Simulation summary

Crystal & Case & Theory & Remark & Infrared intensity gained (per cell, as that of one line of the same height) [km/mol] \\
\hline
Ir(111) + 1/4 ML O (fcc hollows, 2×2) & gain peak (mostly the antisymmetric deformation of CH3 bonded to Pt) in the infrared difference spectrum (after less before, reacting groups only, field normal to the surface, 20 cm-1 line width) of the step Pt(MeCp)Me3 → C9H15Pt* + H* (Pt(MeCp)Me3 dissociates at a C-H bond of the ring's methyl), simulation cell of 1.0 nm² & r²SCAN+rVV10 & not checked against measurements; the product may have lower forms & 5.8 \\